DFT results

compound  symmetry  case  theory  result
Cu  Fm$\bar{3}$m  (100) cleavage with La replacing Cu atoms at the fracture plane, La areal density 3.92 nm⁻², i.e. 1 per 4 in-plane primitive cells, uncharged cell, interlayer spacing 1.79 Å at the cut  DFT (r2SCAN)  traction at a rigid opening displacement of 0.25 Å 11.6 GPa; traction at a rigid opening displacement of 0.45 Å 15.2 GPa; traction at a rigid opening displacement of 0.65 Å 16.0 GPa; traction at a rigid opening displacement of 0.9 Å 14.7 GPa; traction at a rigid opening displacement of 1.4 Å 9.80 GPa; traction at a rigid opening displacement of 2.2 Å 3.91 GPa
Ge  Fd$\bar{3}$m  (111) cleavage with Sn replacing Ge atoms at the fracture plane, Sn areal density 1.79 nm⁻², i.e. 1 per 4 in-plane primitive cells, uncharged cell, interlayer spacing 2.46 Å at the cut  DFT (r2SCAN)  traction at a rigid opening displacement of 0.25 Å 12.7 GPa; traction at a rigid opening displacement of 0.45 Å 15.9 GPa; traction at a rigid opening displacement of 0.6 Å 16.3 GPa; traction at a rigid opening displacement of 0.65 Å 16.3 GPa; traction at a rigid opening displacement of 0.9 Å 15.0 GPa; traction at a rigid opening displacement of 1.4 Å 10.2 GPa